crystal, symmetry, case, method, remark, result
RuNi2Cu2, I4/mmm, -, DFT-PBEsol, -, average DOS within approximately ±0.2 eV of the Fermi level 1.311 states/eV per atom; spin polarisation near the Fermi level -47.35 %; largest single-site spin moment (m_max) 0.564 μ_B
PtGe3SSe3, R3m, -, DFT-r2SCAN, -, average DOS within approximately ±0.2 eV of the Fermi level 0.612 states/eV per atom
Hf2Cr3CN4, R-3m, on the lattice of Hf2Ti3CN4, DFT-r2SCAN, -, average DOS within approximately ±0.2 eV of the Fermi level 0.204 states/eV per atom; spin polarisation near the Fermi level 25.37 %; largest single-site spin moment (m_max) 2.923 μ_B
MnMoCN, P-6m2, shear strain of +1.12% between the [0001] and [1-100] directions, DFT-PBEsol, -, average DOS within approximately ±0.2 eV of the Fermi level 0.738 states/eV per atom; spin polarisation near the Fermi level 34.76 %; largest single-site spin moment (m_max) 1.736 μ_B; E_strain 0.696 meV/atom; shearing stress 2.167 GPa
InPN2, P3m1, on the lattice of InBN2, DFT-PBEsol, -, average DOS within approximately ±0.2 eV of the Fermi level 0.429 states/eV per atom; mean Fermi speed 3.288 10⁵ m/s
Fe2Pt, R32, fixed Ru2Pt cell, vdW-DF, -, average DOS within approximately ±0.2 eV of the Fermi level 1.272 states/eV per atom; spin polarisation near the Fermi level -73.59 %; largest single-site spin moment (m_max) 2.881 μ_B
NbSiC2, P3m1, +0.75% uniaxial strain along [1-100], DFT-PBEsol, -, "average DOS within approximately ±0.2 eV of the Fermi level 0.234 states/eV per atom; E_strain 0.580 meV/atom; σ (uniaxial, tension positive) 2.159 GPa"
TaNbVN3, P3m1, -, PW91, doubtful, average DOS within approximately ±0.2 eV of the Fermi level 0.115 states/eV per atom
PdCo3, R-3m, (0001)-plane biaxial strain: -0.75%, DFT-PBE, -, average DOS within approximately ±0.2 eV of the Fermi level 1.155 states/eV per atom; mean Fermi speed 2.899 10⁵ m/s; spin polarisation near the Fermi level -71.14 %; largest single-site spin moment (m_max) 1.764 μ_B; E_strain 1.589 meV/atom; mean in-plane stress (negative in compression) -3.023 GPa
ordered Cd0.5Hg0.5O, P4/mmm, -, DFT-PBE, -, average DOS within approximately ±0.2 eV of the Fermi level 0.159 states/eV per atom; mean Fermi speed 3.476 10⁵ m/s
Ni3Cu3Sn2, Pm, +0.75% uniaxial strain along [001], RPBE, -, average DOS within approximately ±0.2 eV of the Fermi level 0.514 states/eV per atom
Sn4C3Ge, P3m1, -1.5% strain applied along the [0001] axis, rev-vdW-DF2, -, average DOS within approximately ±0.2 eV of the Fermi level 0.194 states/eV per atom
Ag2CuSn, Pmm2, -, vdW-DF-cx, -, average DOS within approximately ±0.2 eV of the Fermi level 0.272 states/eV per atom
Hf3TaS6Se2, -, "two-dimensional crystal, biaxial in-plane strain ε = +3%", DFT-PBE, -, average DOS within approximately ±0.2 eV of the Fermi level 0.368 states/eV per atom; E_strain 19.43 meV/atom; mean normal membrane stress (tension positive) 2.570 N/m
CsCl-type NiBe, -, -, DFT-PBEsol, -, average DOS within approximately ±0.2 eV of the Fermi level 0.483 states/eV per atom; mean Fermi speed 4.496 10⁵ m/s
ordered PtPdGe0.5Si1.5, Pm, -, SCAN, -, average DOS within approximately ±0.2 eV of the Fermi level 0.242 states/eV per atom
ZrOHCl, Pmm2, "+1.6% (001) biaxial strain, out-of-plane dimension fixed", DFT-PBE, -, average DOS within approximately ±0.2 eV of the Fermi level 0.592 states/eV per atom; mean Fermi speed 2.087 10⁵ m/s; E_strain 3.778 meV/atom; mean in-plane stress (negative in compression) 2.899 GPa
CoNiAs2, P-3m1, -, PW91, -, average DOS within approximately ±0.2 eV of the Fermi level 0.674 states/eV per atom; mean Fermi speed 4.378 10⁵ m/s
NbWCo4, F-43m, -3% strain applied along the [001] axis, DFT-PBEsol, -, "average DOS within approximately ±0.2 eV of the Fermi level 1.676 states/eV per atom; spin polarisation near the Fermi level -3.07 %; E_strain 10.02 meV/atom; σ (uniaxial, tension positive) -9.315 GPa"
AgAu2In, F-43m, -, DFT-PBE, -, average DOS within approximately ±0.2 eV of the Fermi level 0.266 states/eV per atom; mean Fermi speed 13.39 10⁵ m/s
HfTaN2, P4/mmm, -, PW91, -, average DOS within approximately ±0.2 eV of the Fermi level 0.388 states/eV per atom; mean Fermi speed 9.329 10⁵ m/s
PdFePt3Ni3, P-4m2, -, RPBE, -, average DOS within approximately ±0.2 eV of the Fermi level 0.933 states/eV per atom; spin polarisation near the Fermi level -46.32 %; largest single-site spin moment (m_max) 3.136 μ_B
cubic LaCoO3, Pm-3m, 10 GPa, DFT (LDA), doubtful: the result may owe much to the strain of another method's geometry, average DOS within approximately ±0.2 eV of the Fermi level 0.835 states/eV per atom; spin polarisation near the Fermi level -71.72 %; largest single-site spin moment (m_max) 0.786 μ_B
NbMoCSi, P3m1, -, DFT (LDA), -, average DOS within approximately ±0.2 eV of the Fermi level 0.699 states/eV per atom; mean Fermi speed 2.765 10⁵ m/s
Mg2PdZn, P4/mmm, -3% strain applied along the [110] axis, DFT-PBEsol, -, "average DOS within approximately ±0.2 eV of the Fermi level 0.329 states/eV per atom; σ (uniaxial, tension positive) -2.137 GPa"
Cd3B2Pb3C2, P-6m2, 16 GPa, DFT-PBE, -, average DOS within approximately ±0.2 eV of the Fermi level 0.320 states/eV per atom
CoNi2Cu2, R3m, -, DFT-r2SCAN, -, average DOS within approximately ±0.2 eV of the Fermi level 0.802 states/eV per atom; spin polarisation near the Fermi level -60.51 %; largest single-site spin moment (m_max) 1.911 μ_B
Ba2TiTaO6, P4/mmm, "+2% (100) biaxial strain, out-of-plane dimension fixed", DFT-PBE, -, average DOS within approximately ±0.2 eV of the Fermi level 0.264 states/eV per atom; E_strain 11.89 meV/atom; mean in-plane stress (negative in compression) 6.832 GPa
CuBiH4, Cmmm, at 1 GPa, DFT (LDA), -, average DOS within approximately ±0.2 eV of the Fermi level 0.240 states/eV per atom
TaPtTe4, P2/m, -, DFT (LDA), -, average DOS within approximately ±0.2 eV of the Fermi level 0.607 states/eV per atom
hcp Tm, P63/mmc, -3% biaxial strain in the (0001) plane, DFT-PBE, doubtful: the result may have an error that comes from the set-up or the analysis, average DOS within approximately ±0.2 eV of the Fermi level 10.28 states/eV per atom; mean Fermi speed 0.381 10⁵ m/s; spin polarisation near the Fermi level -92.97 %
B2 RuTa, -, -, MS2, -, average DOS within approximately ±0.2 eV of the Fermi level 1.518 states/eV per atom; mean Fermi speed 3.388 10⁵ m/s